Simulation summary

A vacancy of Si in β-Si3N4 [P63/m] (charge 0, spin 1, about Cs symmetry, nucleus: N with 3 Si at 1.74 Å, 2.79 Å from the atom with the most spin, mean of 2 alike) was studied in PBEsol on HSE06 geometries, where its isotropic ¹⁴N hyperfine coupling a equals 1.23 MHz, its axial ¹⁴N hyperfine coupling b (A∥ = a + 2b) equals 1.06 MHz, its quadrupole coupling eQVzz/h of ¹⁴N equals -1.99 MHz and its net spin on the atom (in its Voronoi cell) equals 0.039 electrons.